Calculated properties

r2SCAN run on AlLi2B4 in No. 166 finished: ρ_calc = 1.92 g cm⁻³, atomization energy per atom = 4.69 eV per atom, electronic DOS g(EF) = 0.174 per eV per atom
r2SCAN run on ordered Sn0.7Ge0.3O2 in No. 65 finished: ρ_calc = 6.74 g cm⁻³, energy above the convex hull of competing phases = 28 meV per atom, atomization energy per atom = 4.83 eV per atom
r2SCAN run on Be3CaO4 in No. 40 finished: ρ_calc = 2.83 g cm⁻³, energy above the convex hull of competing phases = 63 meV per atom, atomization energy per atom = 6.06 eV per atom
r2SCAN run on Pr8CoV3O32As4 in No. 8 finished: ρ_calc = 5.08 g cm⁻³, energy above the convex hull of competing phases = 23 meV per atom
r2SCAN+rVV10 run on Ba9Hg2Te9 in I4/mmm finished: ρ_calc = 5.59 g cm⁻³, energy above the convex hull of competing phases = 35 meV per atom, atomization energy per atom = 4.05 eV per atom
r2SCAN+rVV10 run on Rb6Cs2H3O in No. 166 finished: ρ_calc = 2.54 g cm⁻³, energy above the convex hull of competing phases = 66 meV per atom, atomization energy per atom = 1.76 eV per atom, electronic DOS g(EF) = 0.26 per eV per atom
r2SCAN run on LiNb6N3S6 in P-31m finished: ρ_calc = 5.19 g cm⁻³, energy above the convex hull of competing phases = 104 meV per atom, atomization energy per atom = 5.78 eV per atom, electronic DOS g(EF) = 0.28 per eV per atom
r2SCAN+rVV10 run on In2LiK5NHS5 in No. 9 finished: ρ_calc = 2.67 g cm⁻³, energy above the convex hull of competing phases = 65 meV per atom, atomization energy per atom = 3.33 eV per atom
r2SCAN+rVV10 run on MgSiTe3 in No. 148 finished: ρ_calc = 5.02 g cm⁻³, energy above the convex hull of competing phases = 102 meV per atom, atomization energy per atom = 3.20 eV per atom, electronic DOS g(EF) = 0.88 per eV per atom
r2SCAN+rVV10 run on Al5As3S3 in Pc finished: ρ_calc = 3.05 g cm⁻³, energy above the convex hull of competing phases = 28 meV per atom, atomization energy per atom = 4.25 eV per atom
r2SCAN run on Ta2Sr2O7 in No. 58 finished: ρ_calc = 6.78 g cm⁻³, atomization energy per atom = 6.89 eV per atom
r2SCAN run on Pt2AuAl in I4/mcm finished: ρ_calc = 16.59 g cm⁻³, atomization energy per atom = 5.18 eV per atom, electronic DOS g(EF) = 0.126 per eV per atom
r2SCAN run on ZnTa2O6 in Pbcn finished: ρ_calc = 8.49 g cm⁻³, energy above the convex hull of competing phases = -17 meV per atom, atomization energy per atom = 6.62 eV per atom
r2SCAN run on Mg2SiO4 in No. 51 finished: ρ_calc = 3.39 g cm⁻³, energy above the convex hull of competing phases = 77 meV per atom, atomization energy per atom = 5.77 eV per atom; vs expt.: Mg2SiO4 (phase not stated): density = 3.21 g/cm³ (orthorhombic)
r2SCAN run on Ni16Ag3Cd3As7 in R3m finished: ρ_calc = 9.35 g cm⁻³, atomization energy per atom = 3.83 eV per atom, electronic DOS g(EF) = 0.345 per eV per atom
r2SCAN+rVV10 run on chalcopyrite BeSiAs2 finished: ρ_calc = 4.13 g cm⁻³, energy above the convex hull of competing phases = -118 meV per atom, atomization energy per atom = 4.00 eV per atom